Hf1 Nb2 S8 Ta1 in C2/m, +2% equibiaxial strain in (100)
functional: rVV10
density of states within about 0.4 eV of the Fermi energy: 0.435 states/eV per atom
ΔE vs. the undeformed cell: 8.807 meV/atom
mean in-plane stress σ∥ (positive = tensile): 3.252 GPa

TaNb6WC4 in P3m1, +1% biaxial strain in the (0001) plane
functional: r2SCAN+SOC
density of states within about 0.4 eV of the Fermi energy: 0.384 states/eV per atom